r2SCAN predicts that an O atom (bonded to 2 Ga and 1 Zn; 2.89 Å from the defect) at an O vacancy (charge 0; the missing O was bonded to 2 In and 2 Ga; nearest metals Ga at 1.7 Å, In at 1.9 Å, Ga at 2.6 Å, In at 2.7 Å and Ga at 3.6 Å) in a-InGaZnO (In:Ga:Zn = 2:3:1) (remark: such values missed their lab check; a learned potential made the glass) has a quadrupole coupling C_Q of ¹⁷O of 6.30 MHz and a field-gradient asymmetry η of 0.14.

RPBE ΔSCF on r²SCAN+rVV10 geometries predicts that a C atom (in C2H5N; bonded to 3 H and N) of the adsorbed product of the step NMe2* → MeN=CH2* + H* (earlier: NMe2 is adsorbed alone) on clean Rh(111) surface (coverage = 1.01/nm2) (remark: its lab check passed, but had no case like this; the product may have lower forms) has a core-level C 1s binding energy (from the Fermi level, calibrated to one measured line) of 285.02 eV.